With r2SCAN, we obtain for tetragonal Ni2RhGa (space group P4/mmm, No. 123) a magnetic polarization J of 0.33 T and a degree of spin polarisation at the Fermi energy of -30 %.
Calculations on triclinic CuMn2(PO4)3 (space group P-1, No. 2) with r2SCAN+U yield a magnetic polarization J of 0.34 T.
Calculations on ScTi2In (space group Cmcm) with r2SCAN yield a magnetic polarization J of 0.54 T and a degree of spin polarisation at the Fermi energy of 31 %.
Calculations on monoclinic Eu3Y(PO4)4 (space group Cm, No. 8) with r2SCAN yield a magnetic polarization J of 0.70 T.
Calculations on cubic NbCo4Zn (space group F-43m, No. 216) with r2SCAN yield a magnetic polarization J of 0.84 T and a degree of spin polarisation at the Fermi energy of -45 %.
With r2SCAN, we obtain for BaCo4Sb12 (space group Im-3) a magnetic polarization J of 0.060 T and a degree of spin polarisation at the Fermi energy of 100 %.
Measurements on Fe0.9O (alloy, Fm-3m) find a saturation magnetisation of 0.251 T (298 K, anomalous ferromagnetic-like off-stoichiometric sputtered film, antiferromagnetic in bulk, SQUID magnetometry). Calculations on triclinic Fe9O10 (space group P-1, No. 2) with r2SCAN+U yield a magnetic polarization J of 0.35 T.
With r2SCAN, we obtain for tetragonal Mn2B a magnetic polarization J of 0.028 T and a degree of spin polarisation at the Fermi energy of -39 %.
Calculations on Ba12Ga6Al (space group C2/m) with r2SCAN yield a magnetic polarization J of 0.004 T and a degree of spin polarisation at the Fermi energy of 22 %.
With r2SCAN, we obtain for monoclinic Ce2SbS5Br (space group P21/c, No. 14) a magnetic polarization J of 0.11 T.
Calculations on rhombohedral Sr7CaCoFe7O24 (space group R3m, No. 160) with r2SCAN+U yield a magnetic polarization J of 0.75 T and a degree of spin polarisation at the Fermi energy of 80 %.
Calculations on hexagonal K3LiOs2O9 (space group P63/mmc, No. 194) with r2SCAN yield a magnetic polarization J of 0.12 T and a degree of spin polarisation at the Fermi energy of 100 %.